At the transition-state theory on optB88-vdW//r²SCAN+rVV10 level, the reaction [C6H6N]* + LaCp3 → C5H5* + [C6H6N]La(C5H5)2 (LaCp3 = tris(cyclopentadienyl)lanthanum) at a full inhibitor layer of aniline (bound by aniline + OH* → C6H6N* + H2O; 4.2 per nm²) on amorphous HfO2 with 6.7 OH per nm² (1.19 nm² cell, gas at 10 Pa) (remark: not checked against measurements; from a constrained structure, not a true saddle; one patch of a glass that a learned potential made; the constraint may raise the top; with estimated vibrations) shows an Arrhenius Ea of the reaction from the adsorbed state at 250 °C of 2.20 eV, a log10 of the surface reaction rate constant relative to the adsorbed state, k in s⁻¹, T = 250 °C of -9.7, a log10 kr (reverse reaction, kr in s⁻¹) at 250 °C of 3.3 and a log10 of the probability of reaction per gas-surface collision at 250 °C of -17.7.

According to transition-state theory on r²SCAN+rVV10, bis(ethylcyclopentadienyl)ruthenium adsorbed on a full inhibitor layer of diethyl sulfide (bound by Et2S → C2H5S* + C2H5*; 2.2 per nm²) on TiN (100), bare (surface cell area 1.78 nm², p = 10 Pa) (remark: not checked against measurements; with estimated vibrations) has a log10 of the equilibrium fractional coverage by the intact molecule at 250 °C, ignoring reactions of -7.3.